1. OH-terminated amorphous TiO2 (4.1 OH nm⁻²), tricarbonyl(trimethylenemethane)ruthenium adsorbed on a full inhibitor layer of butanethiol (bound by BuSH + OH* → C4H9S* + H2O; 2.7 per nm²), A = 1.46 nm² per cell: transition-state theory on optB88-vdW//r2SCAN+rVV10 (remark: not checked against measurements; one patch of a glass that a learned potential made; with estimated vibrations) Arrhenius activation energy of molecular desorption (250 °C) 0.84 eV, log10 of the rate constant of molecular desorption in s⁻¹ (150 °C) 7.6, log10 of the rate constant of molecular desorption in s⁻¹ (250 °C) 9.5, log10 of the rate constant of molecular desorption in s⁻¹ (350 °C) 10.8
2. clean α-Al2O3(0001), Al atom (in C2H5Al; bonded to C, and to 3 O of the surface) of reacted AlEt3 (split into C2H5Al (on O) and 2 × C2H5 (on Al)), adsorbate coverage of 0.73 per nm²: HSE06 ΔSCF on r2SCAN+rVV10 geometries (remark: its lab check passed, but had no case like this; its calibration, in a metal, may not carry over; other products may be lower) core-level Al 2p3/2 binding energy (from the vacuum level of the adsorbate-free surface, calibrated to one measured line) 78.68 eV
3. polar orthorhombic (Pca21) Hf0.5Zr0.5O2 with Ce on 6.25% of the cation sites, (001) film at -2% biaxial strain, one quasi-random Hf15Zr15Ce2O64 cell, uniform polarization reversal through the tetragonal structure: DFT-PBEsol (remark: not checked against measurements) switching barrier 45.9 meV per formula unit, energy of the reversed state relative to the start, with the dopants left in place 2.6 meV per formula unit, spontaneous polarization (half the charge switched along c) 57.4 μC/cm²
4. RhF adsorbed on Rh(111) with an B precoverage of 23.8 nm⁻², in-plane cell area 1.01 nm²: rev-vdW-DF2 (remark: the surface itself rearranges; a bond is so stretched that an adsorbate may be little more than its pieces; the layer rearranges into a lower form than its reference; the layer has a lower arrangement that the search missed) shortest bond from adsorbate Rh to surface B 1.94 Å, shortest bond from adsorbate Rh to surface Rh 2.71 Å, shortest bond from adsorbate F to surface B 1.41 Å
5. the gas-phase reaction CH2CNH → CH2CN + H: a collision-limit estimate on PBE0-D3(BJ) with Lindemann falloff (remark: not checked against measurements) log10 of an upper bound on the rate constant in s⁻¹ (300 °C, in 100 Pa of N2) -12.4
6. Ga2O3 in the amorphous phase, Ga atom (bonded to 4 O; 3.61 Å from the defect) at an O vacancy (charge 0; the missing O was bonded to 3 Ga; nearest metals Ga at 1.6 Å, Ga at 1.6 Å, Ga at 1.9 Å, Ga at 3.4 Å and Ga at 3.5 Å): DFT-r2SCAN (remark: such values missed their lab check; a learned potential made the glass) quadrupole coupling C_Q of ⁷¹Ga 19.7 MHz, field-gradient asymmetry η 0.38
7. Sn interstitial within a freestanding 1T-SnSe2 monolayer: r2SCAN+rVV10 (remark: depends on the cell's size; the same atoms are lower as another defect; such values missed their lab check) transition level above valence band (+1/0) 0.70 eV, transition level below conduction band (+1/0) 0.40 eV, transition level relative to the vacuum level (+1/0) -5.63 eV
8. dissociation of cyclo[C(CH3)(SiH)CHCHCHCH]* into cyclo[C(CH3)(Si)CHCHCHCH]* and H* on the Si-terminated PtSi(011) surface (axes b < a < c): harmonic transition-state theory on optB88-vdW//rev-vdW-DF2 (remark: the same calculation in rev-vdW-DF2 missed its lab check on barriers) log10 of the forward rate constant in s⁻¹ (200 °C) 8.5, log10 of the forward rate constant in s⁻¹ (300 °C) 9.4, log10 of the forward rate constant in s⁻¹ (400 °C) 10.0, log10 of the backward rate constant in s⁻¹ (300 °C, per site at unit coverages) 7.0
9. adatom of oxygen on the (111)-oriented palladium surface, oxygen in the energetically favored site, area density 1.7 nm⁻²: RPBE on rescaled rev-vdW-DF2 geometries (remark: the same calculation in rev-vdW-DF2 missed its lab check on pure metals) adsorption energy (O taken from gaseous H2O minus H2, negative if exothermic) 1.29 eV
10. wurtzite ZnS with 25% Cd on the cation sublattice, zero stress, single Zn36Cd12S48 SQS, monodomain state: DFT-HSE06 (remark: not checked against measurements) piezoelectric constant d33 3.0 pm/V, piezoelectric constant d31 -1.7 pm/V, piezoelectric constant d15 -4.7 pm/V, piezoelectric constant d33,f of a clamped film (along c) 1.82 pm/V
11. cation-codoped polar orthorhombic HfO2 containing Sc (6.25% of cation sites) and W (3.12% of cation sites), fully relaxed (zero stress), one Hf29Sc2WO64 SQS realization, single ferroelectric domain, Voigt axes 1 ∥ long lattice vector and 3 ∥ P counted from fluorite: DFT-r2SCAN (remark: not checked against measurements) piezoelectric constant d33 -1.6 pm/V, piezoelectric constant d31 -5.0 pm/V, piezoelectric constant d32 -1.7 pm/V, piezoelectric constant d15 -4.0 pm/V, piezoelectric constant d24 6.6 pm/V, piezoelectric constant d33,f of a clamped film (along c) -3.42 pm/V
12. W (110), bare, reaction Ru(EtCp)2 → C14H17Ru* + H* (by C-H scission; Ru(EtCp)2 = bis(ethylcyclopentadienyl)ruthenium) at a full inhibitor layer of butanethiol (bound by BuSH → C4H9* + S* + ½ H2; 2.7 per nm²), less one molecule per cell,, 1.48 nm² supercell, gas pressure 10 Pa: transition-state theory on rev-vdW-DF2//r2SCAN+rVV10 (remark: not checked against measurements; a spectator ligand has slipped on or left its metal; no path to this product was searched; with estimated vibrations) log10 of the reverse rate constant in s⁻¹ (250 °C) 0.6
13. Si-terminated bare CoSi2(111) surface (outermost trilayer Si-Co-Si), C atom (in C2F3O; bonded to O and C, and to Co of the surface) of reacted CF3COOH (split into OH (on Co and Si) and C2F3O (on Co and Si)), adsorbate coverage of 0.91 per nm²: r2SCAN ΔSCF on r2SCAN+rVV10 geometries (remark: its lab check passed, but had no case like this; other products may be lower) core-level C 1s binding energy (from the Fermi level, calibrated to one measured line) 285.01 eV
14. dissociative attachment of a free electron to an isolated CdF molecule producing Cd and F⁻: ωB97M-V//ωB97X-D3(BJ) (remark: not checked against measurements) thermochemical threshold energy at 0 K -0.74 eV
15. the gas-phase reaction BH2Br → BH2 + Br: PBE0-D3(BJ) (remark: not checked against measurements) bond dissociation enthalpy at 298 K 442.6 kJ/mol, reaction entropy at 298 K and 1 bar 123 J/(mol K)
16. wurtzite ZnO (P63mc), As on Zn's site, charge +2, spin 1/2, about C3v symmetry, nucleus: O with 4 Zn at 1.96 to 2.03 Å, 3.1 Å from the atom with the most spin: DD-PBE0 on HSE06 geometries (remark: this charge is never the stable one) isotropic ¹⁷O hyperfine coupling a -12.1 MHz, axial ¹⁷O hyperfine coupling b (A∥ = a + 2b) -2.21 MHz, quadrupole coupling eQVzz/h of ¹⁷O 0.42 MHz, net spin on the atom (in its Voronoi cell) 0.016 electrons